First-principles data

Al1 N1 (space group P63mc, hexagonal), ordered alloy with B substituting for 1 of 8 Al atoms, wurtzite structure, neutral Al7BN8 cell of symmetry P3m1, in tension along [0001], other stresses relaxed | DFT-r2SCAN (remark: the structure may change to another form before the highest stress) | distance between the B-N neighbours that the load stretches most (at 14.4% tensile strain): 3.015 Å | distance between the B-N neighbours that the load stretches most (at 14.7% tensile strain): 3.044 Å | distance between the B-N neighbours that the load stretches most (at 15.3% tensile strain): 3.086 Å | distance between the B-N neighbours that the load stretches most (at 16.6% tensile strain): 3.094 Å | distance between the B-N neighbours that the load stretches most (at 17.8% tensile strain): 3.132 Å | distance between the B-N neighbours that the load stretches most (at 18.4% tensile strain): 3.159 Å